Calculated properties

With r2SCAN+rVV10, we obtain for Ba4Fe2S4I5 in I4/m (at 300 K) a frequency below which heat is carried (50%) of 39 cm-1 and a frequency below which heat is carried (90%) of 156 cm-1. With r2SCAN, we obtain for L21 InCu₂Lu a plasma energy of 5.3 eV, a root mean square Fermi speed of 0.73 ×10⁶ m/s, a states of both spins at Fermi level of 0.35 per eV per atom, an electron phonon coupling lambda of 0.32, a transport electron phonon coupling of 0.35 and a phonon energy below which half of the transport coupling lies of 10 meV. Calculations on monoclinic Ir₂Nd₅ in C2/c with r2SCAN yield a superconducting temperature at other mu star without 4f moments (0.10) of 3.3 K and a superconducting temperature at other mu star without 4f moments (0.16) of 1.8 K. Calculations on holes in the valence band of rhombohedral BaSrSe₂O₆ in R3̄ with HSE06 with spin–orbit coupling yield a highest power factor over relaxation time (300 K) of 8.0 ×10¹⁰ W/(m K² s), a highest power factor over relaxation time (600 K) of 17 ×10¹⁰ W/(m K² s) and a highest power factor over relaxation time (900 K) of 21 ×10¹⁰ W/(m K² s). Calculations on BaTb2S4 in Pnma (at 300 K) with r2SCAN+rVV10 yield a cubic forces at classical thermal displacements percent of harmonic of 18, a four phonon percent of heat carrying phonons scattering of 4 and a tunnelling percent of conductivity of 5. With r2SCAN with spin–orbit coupling, we obtain for n-type carriers in cubic CdMg₃Se₄ in P4̄3m a Seebeck coefficient at 600 K (doping 1e+18 per cm³) of -377 μV/K, a Seebeck coefficient at 600 K (doping 1e+19 per cm³) of -190 μV/K and a Seebeck coefficient at 600 K (doping 1e+20 per cm³) of -60 μV/K. Calculations on monoclinic Nb₂CaF₁₂ in C2 with r2SCAN+rVV10 and r2SCAN (remark: signs depend on the cell's orientation) yield a piezoelectric strain coefficient (d34) of -1.7 pC/N and a piezoelectric strain coefficient (d36) of 0.1 pC/N. Calculations on trigonal RuSrTeO₆ in P312 with r2SCAN and HSE06 yield a strongest infrared line of 397 cm-1, a strongest infrared line's intensity of 2629 km/mol, a total infrared intensity of 5451 km/mol and a highest polar longitudinal frequency of 706 cm-1. With r2SCAN, we obtain for wurtz-stannite FeCu₂SiS₄ a mean linear thermal expansion (100 K) of 3.5 ppm/K, a mean linear thermal expansion (200 K) of 7.2 ppm/K, a mean linear thermal expansion (300 K) of 8.6 ppm/K, a mean linear thermal expansion (400 K) of 9.2 ppm/K, a mean linear thermal expansion (500 K) of 9.6 ppm/K and a mean linear thermal expansion (700 K) of 9.8 ppm/K. With r2SCAN+U, we obtain for γs-lithium iron silicate (remark: without LO-TO splitting) a top optical phonon of 971 cm⁻¹. With r2SCAN with spin–orbit coupling, we obtain for tetragonal PdAg₂F₆ in P4₂/mnm (remark: The undoped crystal's own electrons and holes change the coefficient by 10 μV/K or more up to 10¹⁸ per cm³ at 600 K and up to 10²⁰ at 900 K, and the second set's often at heavier doping and lower temperature too. Those values, of which some even have their sign reversed, hang on the gap, and on giving electrons and holes the same relaxation time. r2SCAN usually makes a gap too narrow. HSE06 gives these bands a gap of 1.92 eV; The holes are so heavy that they may hop rather than move in bands, which the calculation assumes) a undoped Seebeck coefficient with scattering by density of states (600 K) of -851 μV/K and a undoped Seebeck coefficient with scattering by density of states (900 K) of -568 μV/K. With r2SCAN with spin–orbit coupling, we obtain for tetragonal CaBaSi in P4/nmm (remark: The undoped crystal's own electrons and holes change the coefficient by 10 μV/K or more up to 10¹⁸ per cm³ at 300 K, up to 10²⁰ at 600 K and up to 10²⁰ at 900 K, and the second set's often at heavier doping and lower temperature too. Those values, of which some even have their sign reversed, hang on the gap, and on giving electrons and holes the same relaxation time. r2SCAN usually makes a gap too narrow. HSE06 gives these bands a gap of 0.44 eV) a undoped Seebeck coefficient (a, 300 K) of -292 μV/K, a undoped Seebeck coefficient (a, 600 K) of -158 μV/K, a undoped Seebeck coefficient (a, 900 K) of -120 μV/K, a undoped Seebeck coefficient (c, 300 K) of -1 μV/K, a undoped Seebeck coefficient (c, 600 K) of 64 μV/K and a undoped Seebeck coefficient (c, 900 K) of 156 μV/K. Calculations on fluorite-type niobium dihydride in Fm3̄m with r2SCAN yield a rms displacement along one axis at 0 K (Nb) of 0.036 Å and a rms displacement along one axis at 0 K (H) of 0.119 Å. With r2SCAN+U, we obtain for langasite Ba₃Co₃TeO₁₄P₂ (300 K) a frequency below which heat is carried in 100 nm grains (50%) of 41 cm-1 and a frequency below which heat is carried in 100 nm grains (90%) of 229 cm-1. Calculations on n-type carriers in monoclinic In₂SrBa₂As₄ in C2/m with r2SCAN with spin–orbit coupling (remark: The undoped crystal's own electrons and holes change the coefficient by 10 μV/K or more up to 10¹⁸ per cm³ at 600 K and up to 10¹⁹ at 900 K, and the second set's often at heavier doping and lower temperature too. Those values hang on the gap, and on giving electrons and holes the same relaxation time. r2SCAN usually makes a gap too narrow. HSE06 gives these bands a gap of 0.73 eV) yield a Seebeck coefficient at 300 K (doping 1e+18 per cm³) of -415 μV/K, a Seebeck coefficient at 300 K (doping 1e+19 per cm³) of -234 μV/K, a Seebeck coefficient at 300 K (doping 1e+20 per cm³) of -108 μV/K and a Seebeck coefficient at 300 K (doping 1e+21 per cm³) of -13 μV/K. With r2SCAN, we obtain for orthorhombic zinc silicon nitride in Pna2₁ (600 K) a lattice thermal conductivity of 21 W/(m K), an isotopically pure lattice thermal conductivity of 22 W/(m K), a lattice thermal conductivity in 100 nm grains of 7.3 W/(m K), a lattice thermal diffusivity of 6.1 mm²/s, an isochoric heat capacity of 3.50 MJ/(m³ K) and a heat capacity weighted anharmonic linewidth percent of frequency of 1.6.